trigonal Nb3Fe8Sn (P3m1, No. 156); DFT-r2SCAN; ρ × λ (worst axis): 20.0 ×10⁻¹⁶ Ω m²; current spin polarization: -10 %
hexagonal Cr2CAs (P63/mmc, No. 194); DFT-r2SCAN; ρ × λ (worst axis): 18.8 ×10⁻¹⁶ Ω m²
hexagonal MgGa5 (P-62m, No. 189); DFT-r2SCAN; ρ × λ (worst axis): 7.08 ×10⁻¹⁶ Ω m²
orthorhombic HfZrNi (Fddd, No. 70); DFT-r2SCAN; ρ × λ (worst axis): 19.1 ×10⁻¹⁶ Ω m²
La3Au2Al7 (R-3m); DFT-r2SCAN; ρ × λ (worst axis): 29.8 ×10⁻¹⁶ Ω m²
Rh2Zn (Cm); DFT-r2SCAN; ρ × λ (worst axis): 16.4 ×10⁻¹⁶ Ω m²
Ta3Ru4Zn (P4/mmm); DFT-r2SCAN; ρ × λ (worst axis): 20.2 ×10⁻¹⁶ Ω m²
rhombohedral Hf2V3Cr (R-3m, No. 166); DFT-r2SCAN; ρ × λ (worst axis): 12.4 ×10⁻¹⁶ Ω m²; current spin polarization: -6 %